Simulation summary

Calculations on a neutral Ge vacancy (V_Ge) in tetragonal Rb₂GeCl₄Br₂ [I4/mmm] (36-atom cell, from the pure elements) with r2SCAN+D3(BJ)-ATM (remark: doubtful: it includes the strain energy of another functional's geometry) yield a formation energy of 6.89 eV. With SCAN, we obtain for a neutral Ga-on-Sb antisite (Ga_Sb) (site 3 of 4) in monoclinic InGa₆P₃Sb₄ [Cm] (42-atom cell, from the pure elements) (remark: doubtful: it includes the strain energy of another functional's geometry) a formation energy of 0.92 eV. With PBEsol, we obtain for a neutral Zr-on-Bi antisite (Zr_Bi) in hexagonal Zr₁₀In₃Bi₃ [P6̄2m] (32-atom cell, from the pure elements) a formation energy of 1.63 eV. Calculations on a neutral P vacancy (V_P) (site 1 of 3) in trigonal GaAl₅P₆ [P31m] (36-atom cell, from the pure elements) with SevenNet-l3i5 (machine-learned potential) yield a formation energy of 3.63 eV. With PET-OMAD-S (machine-learned potential), we obtain for a neutral Si-on-Al antisite (Si_Al) in tetragonal NaAlSi [P4/nmm] (24-atom cell, from the pure elements) a formation energy of 0.62 eV. Calculations on a neutral Se vacancy (V_Se) (site 4 of 4) in monoclinic BaGe₃Se₄ [Pm] (32-atom cell, from the pure elements) with optB88-vdW (remark: doubtful: it includes the strain energy of another functional's geometry) yield a formation energy of 2.21 eV. With optB88-vdW, we obtain for a neutral Pt-on-Bi antisite (Pt_Bi) in trigonal Sc₆PtBi₂ [P31m] (27-atom cell, from the pure elements) (remark: doubtful: it includes the strain energy of another functional's geometry) a formation energy of -0.93 eV. With PET-MAD-S 1.6 (machine-learned potential), we obtain for a neutral Pd interstitial in PdAu7 [Fm-3m] (32-atom cell, Pd-rich) a formation energy of 3.48 eV. With HSE06, we obtain for a neutral Te-on-Ir antisite in La7Ir2Te2 [Imm2] (33-atom cell, from the pure elements) (remark: doubtful: it includes the strain energy of another functional's geometry) a formation energy of -1.12 eV. Calculations on a neutral Zr vacancy (V_Zr) (site 2 of 3) in monoclinic Zr₅P₂Se₄ [C2/m] (33-atom cell, from the pure elements) with rVV10 yield a formation energy of 1.86 eV. With AM05, we obtain for a neutral Nb vacancy (Vac_Nb) in rhombohedral VTa₂NbC₄ [R3m] (32-atom cell, from the pure elements) (remark: doubtful: it includes the strain energy of another functional's geometry) a formation energy of 5.20 eV. With rev-vdW-DF2, we obtain for a neutral Pt vacancy (V_Pt) (12-fold site) in tetragonal Sc₂Pt₃CuSi₄ [P4̄m2] (40-atom cell, from the pure elements) (remark: doubtful: it includes the strain energy of another functional's geometry) a formation energy of 2.35 eV. With LDA, we obtain for a neutral Se vacancy (V_Se) (site 2 of 8) in triclinic ZrSn₄S₂Se₈ [P1] (30-atom cell, from the pure elements) (remark: doubtful: it includes the strain energy of another functional's geometry) a formation energy of 0.91 eV. With HSE06, we obtain for a neutral W vacancy (V_W) (site 2 of 3) in rhombohedral Ta₂W₃S₉Se [R3m] (45-atom cell, from the pure elements) (remark: doubtful: it includes the strain energy of another functional's geometry) a formation energy of 6.11 eV. Calculations on a neutral interstitial N atom (Nᵢ) in tetragonal ScNb₂Rh₉ [P4/mmm] (48-atom cell, from the pure elements) with HSE06 (remark: doubtful: it includes the strain energy of another functional's geometry) yield a formation energy of 0.19 eV. Calculations on a neutral Br vacancy (V_Br) (next to 3 Fe) in rhombohedral MnFeBr₄ [R3̄m] (24-atom cell, from the pure elements) with rVV10 (remark: doubtful: the cell, or its vacuum, may be too small for this result) yield a formation energy of 1.90 eV.